First-principles data

When the Ga vacancy adjacent to Si replacing Ga in zinc-blende GaP (F-43m) (charge -1, spin 1/2, about C1 symmetry, nucleus: P with 3 Ga at 2.32 to 2.34 Å, 3.6 Å from the atom with the most spin) is calculated with PBEsol on HSE06 geometries (remark: the isotropic part lacks core polarization; in a test radical the isotropic part was over 25% off the all-electron value), the isotropic ³¹P hyperfine coupling constant is 177 MHz and the b(³¹P) (A∥ = a + 2b) is 32.1 MHz.
When P on the In site adjacent to C replacing P in cubic InP (F-43m) (charge 0, spin 1/2, about Cs symmetry, nucleus: P with 1 P at 2.37 Å and 3 In at 2.60 to 2.67 Å, 3.8 Å from the atom with the most spin, mean of 2 alike) is calculated with DD-PBE0 on HSE06 geometries (remark: the isotropic part lacks core polarization), the isotropic ³¹P hyperfine coupling constant is 184 MHz and the b(³¹P) (A∥ = a + 2b) is 20.2 MHz.